Calculated properties

Sc$_\text{In}$ in rhombohedral ZnInGaO$_4$ (R3m) was studied in r2SCAN with HSE06 band edges (remark: a further charge may be stable), where its only stable charge equals 0.00 e.
Pd$_\text{i}$ in zinc-blende GaAs (F$\bar{4}$3m) was studied in DFT-HSE06 (remark: a lower state may be missing; a further charge may be stable; this method missed its lab check), where its only stable charge equals 0.00 e.
Ga$_\text{Al}$ in wurtzite AlN was studied in DD-RSH-CAM, where its only stable charge equals 0.00 e.
Within DFT-HSE06, As$_\text{P}$ in zinc-blende GaP is found to have an only stable charge of 0.00 e.
Within DFT-HSE06, Sc$_\text{In}$ in zinc-blende InP (F$\bar{4}$3m) is found to have an only stable charge of 0.00 e.
Within DFT-HSE06, In$_\text{Al}$ in cubic AlSb (F$\bar{4}$3m) is found to have an only stable charge of 0.00 e.
Within DFT-HSE06, interstitial Si in 2H-MoTe2 (P63/mmc) (remark: a lower state may be missing; this method missed its lab check) is found to have an only stable charge of 0.00 e.
Gd$_\text{Ga}$ in CuAu-I GaAlAs$_2$ (ordered phase of the alloy) was studied in r2SCAN with HSE06 band edges, where its only stable charge equals 0.00 e.
Within DFT-HSE06, Ge$_\text{Si}$ in 3C-SiC (F$\bar{4}$3m) is found to have an only stable charge of 0.00 e.
S$_\text{Se}$ in hexagonal CdSe was studied in r2SCAN+rVV10 with HSE06 band edges, where its only stable charge equals 0.00 e.
Ga$_\text{Al}$ in monoclinic InAl$_7$N$_8$ (Cm) (ordered compound, not a random alloy, Wyckoff site 2a, 4 × N at d$_{avg}$ = 1.91 Å) was studied in r2SCAN with HSE06 band edges, where its only stable charge equals 0.00 e.
Within r2SCAN with HSE06 band edges, Y$_\text{Al}$ in monoclinic ScAl$_7$N$_8$ (Cm) (ordered compound, not a random alloy, Wyckoff site 2a, 4 × N at d$_{avg}$ = 1.91 Å) (remark: a further charge may be stable) is found to have an only stable charge of 0.00 e.